Simulation summary

We ran HSE06 on r2SCAN geometries on a Ga atom (bonded to 4 O; 2.64 Å from the defect) at interstitial H (charge -1; as a hydroxyl; nearest metals Ga at 2.3 Å, Ga at 2.6 Å, In at 2.9 Å, Ga at 2.9 Å and Zn at 3.0 Å) in amorphous InGaZnO4 (cooled at 270 K/ps) (remark: such values missed their lab check; a learned potential made the glass; metals trap two of the electrons, and in HSE06 such forms are almost never as stable as charge +1; includes a lasting rearrangement of the glass) and found that its quadrupole coupling C_Q of ⁷¹Ga is 13.3 MHz.